Crystal, Case, Theory, Remark, Intrinsic-atomic-orbital (IAO) charge of Si (ground state) [e]
"SiO2/4H-SiC (polar faces, model 2)", Si atom (bonded to 4 C at 1.83 to 2.01 Å; 0.8 Å into the 4H-SiC from the interface at the Si face (0001) of 4H-SiC) in a stack, HSE06 hybrid DFT, one small model of the interface, 1.01